Calculated properties

HSE06 + one-dimensional multiphonon theory predicts that an interstitial B atom (B<sub>i</sub>) in baddeleyite-type hafnium(IV) oxide (total spin moment of 1 μB in the -2 charge state and 0 μB in the -3 charge state, with a metastable structure in the -2 charge state) (remark: one charge is never the lowest (negative U); depends on where the coupling is taken; such values missed their lab check badly, and real capture can be far faster) has a direct non-radiative multiphonon capture cross-section for electrons at room temperature, defect initially in charge state -2 of 3.4e-19 cm², a direct non-radiative multiphonon capture cross-section for electrons at 150 K, defect initially in charge state -2 of 2e-20 cm², a direct non-radiative multiphonon capture cross-section for electrons at 450 K, defect initially in charge state -2 of 1.3e-18 cm², an electron capture coefficient C<sub>n</sub> at room temperature by direct multiphonon capture, initial charge state -2 of 3.2e-12 cm³/s and an E<sub>σ</sub> for electron capture near 300 K, initial charge state q = -2 of 0.09 eV. r2SCAN ΔSCF on r2SCAN+rVV10 geometries gives an N atom (in C2H6N; bonded to 2 C, and to 2 Cu of the surface) of the adsorbed product of the step SiMe3* → SiMe2* + Me* (earlier: SiMe3(NMe2) dissociates at its bond to NMe2) on bare Cu(111) (coverage 1.14 per nm²) (remark: not checked against measurements; the product may have lower forms) a shift in nitrogen 1s binding energy, after adding the work function of the surface without adsorbate, from that of N bonded to 2 C and one Si in N,N-dimethyltrimethylsilylamine vapour of -1.21 eV, an initial-state shift ΔE<sub>init</sub>(N 1s) relative to N bonded to 2 C and Si in a free SiMe3(NMe2) molecule, corrected by adding the work function of the slab without adsorbate of 1.92 eV and a N 1s XPS shift, final-state part (ref. N bonded to 2 C and 1 Si in SiMe3(NMe2) gas, Φ of adsorbate-free surface added) of -3.13 eV. HSEsol gives Sn-site Al (AlSn) in rutile tin(IV) oxide in P4<sub>2</sub>/mnm, No. 136 (minimum-energy configuration at every charge state) (remark: not checked against measurements) a donor level (+1/0) above E<sub>v</sub> of 0.18 eV, a pressure derivative of the (+1/0) level position above the valence-band maximum of -9 meV/GPa and a rate of change with pressure of E<sub>C</sub> − E<sub>T</sub> for the (+1/0) level of 62 meV/GPa. HSE06-D3(BJ)//r2SCAN+rVV10 predicts that the reaction SiH2CH3* → SiH* + CH4(g) (elimination from an adsorbed fragment; the group's CH3 leaves with one of its own H atoms) at two bonded surface atoms (Si-SiH2CH3 and Si-H) on H/Si(110) surface, H-covered everywhere but the reaction site (1.25 nm² supercell) (remark: not checked against measurements) has an activation barrier from the start of the path of 2.80 eV and a barrier for the back reaction of the adsorbed products of 1.06 eV.